Q: What does r2SCAN+rVV10 give for the reaction SiH4(g) + Cl* → SiH3* + HCl(g) (exchange with a surface group; the two bonds swap partners) at a surface Si atom on chlorine-terminated Si(111) surface (slab area 1.15 nm² per cell) (remark: not checked against measurements; a lower path may exist)?
A: The reaction barrier with respect to the adsorbed initial state is 4.10 eV, the TS energy relative to isolated reactants is 3.95 eV, the reverse barrier from the adsorbed products is 3.50 eV and the overall barrier height including desorption, max(E_j − E_i) over all states i and later states j is 4.10 eV.

Task: estimate the RPBE//r2SCAN+rVV10 result for the reaction N-SiHCl2* + NH2 → N-SiHCl(NH2)* + Cl (ligand's substitution by a radical; following N-H* + SiHCl3 → N-SiHCl2* + HCl; the grafted Si is bonded to one NH of the surface) on β-Si3N4(0001) surface with 6.0 NH2/nm² and 6.0 NH/nm² (periodic surface cell, 1.50 nm²) (remark: not checked against measurements; a barrierless path may exist; a higher saddle may lie on the way; a lower path may exist; an electron probably moves on adsorption; the surface has already gained unpaired spins).
Answer: energy barrier measured from the adsorbed state 0.99 eV

Task: estimate the rev-vdW-DF2//r2SCAN+rVV10 result for the etch step (*NH)SiF(CH3)2 + HCl(g) → *NH2 + SiClF(CH3)2(g) (HCl breaking the last Si-N back bond) on α-cristobalite SiO2(101) slab terminated by 4.9 single Si–OH groups per nm² of surface (supercell cross-section 1.63 nm²) (remark: r2SCAN+rVV10 missed its lab check on barriers; a higher saddle may lie on the way; the saddle covers only a later part of the step).
Answer: activation energy E_a with respect to the adsorbed reactant state 0.70 eV and TS energy relative to isolated reactants 0.10 eV

Task: estimate the rev-vdW-DF2//r2SCAN+rVV10 result for the etch step (*Ge)(*GeH)2Ge(CH3) + HCl(g) → (*Ge)(*GeH)GeCl(CH3) + *GeH2 (HCl breaking the Ge-Ge chain bond) on hydrogen-terminated germanium (110) with one Ge-H bond per top-layer atom (supercell cross-section 1.36 nm²) (remark: r2SCAN+rVV10 missed its lab check on barriers; a lower path may exist).
Answer: activation energy E_a with respect to the adsorbed reactant state 1.70 eV, TS energy relative to isolated reactants 1.55 eV, ΔE‡_rev 0.36 eV and largest energy rise from any state to a later one on the reaction profile (overall barrier) 1.70 eV

Task: estimate the rev-vdW-DF2//r2SCAN+rVV10 result for the reaction O-H* + TiI4 → O-TiI3* + HI (first ligand exchange) on hydroxylated monoclinic HfO2(-111) surface bearing 2.3 terminal OH and 2.3 bridging OH per nm² (slab area 1.31 nm² per cell) (remark: r2SCAN+rVV10 missed its lab check on barriers; a lower path may exist).
Answer: reaction barrier measured from an intermediate 0.91 eV, TS energy relative to isolated reactants -1.05 eV, barrier for the reverse step from an intermediate 1.20 eV and overall barrier height including desorption, max(E_j − E_i) over all states i and later states j 1.01 eV

Task: estimate the r2SCAN+rVV10 result for the reaction SiH2CH3* → SiH2* + CH3* (decomposition of an adsorbed fragment; the group's CH3 moves to a surface Si atom that is two bonds from its site, and its Si atom bonds to a surface Ge atom that is two bonds from its site) at the two atoms of one dimer (Si-SiH2CH3 and Si-H) on otherwise clean Si0.5Ge0.5(001)-2×1, strained to the lattice of Si (−2.0%) (2.36 nm² cell) (remark: this method missed its lab check on barriers; a lower path may exist; a state with two lone dangling bonds may have a lower, spin-polarized form; may be too high, as neighbouring dimers tilt alike at a saddle; one random arrangement of the alloy; the reference surface relaxed to a lower form).
Answer: reaction barrier 1.24 eV and backward reaction barrier 1.38 eV